Computed values

Calculations on ZnMnO2 (No. 31) with r2SCAN yield a magnetic moment of 0.00 μB per atom. Calculations on SrPb2TeO6 (No. 146) (temperature: 300) with Boltzmann equation in PET-MAD, on a structure that the potential relaxed and DFT didn't yield a mode-averaged relative phonon linewidth ⟨Γ/ω⟩ (MLFF + BTE, 300 K) of 29.62 %. Calculations on AcSbSe3 (No. 14) with r2SCANh yield a calculated minimum direct band gap of 2.26 eV, a calculated electronic band gap E_g with SOC included of 2.15 eV, a D_calc of 6.43 g/cm³ and a decomposition energy (negative if stable) of -4 meV/atom. Calculations on VBO4 (I-4) with r2SCAN+U yield a D_calc of 2.50 g/cm³. Calculations on GdTa3O6(0001) surface (No. 182) with r2SCAN (remark: may be polar) yield a γ_surf of 1.89 J/m2. With r2SCAN, we obtain for Fe3Co4Ga (No. 166) a modulus of rigidity of 115 GPa and a modulus of elasticity of 292 GPa. Calculations on TiTaTe4 (No. 10) with r2SCAN+D4 yield a bulk modulus of 29 GPa. With AMSET without the carriers' screening of phonons (r2SCAN's bands fitted to HSE06's, with spin-orbit coupling), we obtain for half-Heusler TiCoAs (F-43m) (temperature: 300, bands: hse06, carriers: holes, doping: 19) a polar optical phonon scattering rate of holes in the pure crystal at 300 K of 18.5 per ps, a S (AMSET, p = 10¹⁹ cm⁻³, T = 300 K) of 400 uV/K and an AMSET p-type PF_best/PF_worst at 300 K and the optimal doping for the best axis of 1.0. With r2SCAN, we obtain for Mn2Si3 (No. 116) a largest atom-resolved magnetic moment of 2.45 μB, a μ_0M of 0.37 T, a magnitude of the spin polarisation of the Fermi-level density of states of 100 % and a magnetic energy difference ΔE = E_other − E_FM (lowest-energy other order) of 18 meV per magnetic atom. Calculations on In2SbTe (No. 123) (spin-orbit: if heavy) with the Boltzmann equation for a metal (r2SCAN, scaled by Ziman's formula, with PBEsol's spin-orbit correction) yield a r2SCAN Ziman electron-phonon resistivity at 77 K, SOC-corrected where applicable of 4.81 uOhm cm. Calculations on wurtzite MgSe with r2SCAN yield a calculated band gap E_g of 3.35 eV. In the lab, MgSe (zinc blende, F-43m) shows a band gap of 4.05 eV (300 K). Calculations on AgHg2GaTe4 (I-42m) (temperature: 300, mass of: Hg, mass: 108.0) with Boltzmann equation in r2SCAN+rVV10, with Hg's mass set to 108 yield a directionally averaged κ_L at 300 K from the r2SCAN phonon BTE with one element's mass altered of 0.70 W/mK, a lattice thermal conductivity along the most conductive direction at 300 K (BTE, r2SCAN, atomic mass of one element changed) of 0.74 W/mK, a lattice thermal conductivity along the least conductive direction at 300 K (BTE, r2SCAN, one element's atomic mass modified) of 0.62 W/mK, a r2SCAN-BTE phonon thermal conductivity anisotropy factor (highest/lowest direction) at 300 K after changing the atomic mass of one element of 1.19, an orientationally averaged lattice thermal conductivity κ_l at 300 K with monoisotopic elements and mass substitution on one species (Peierls–Boltzmann equation, r2SCAN) of 0.71 W/mK and a mean phonon Γ/ω at 300 K (r2SCAN BTE, atomic mass of one species altered) of 7.09 %.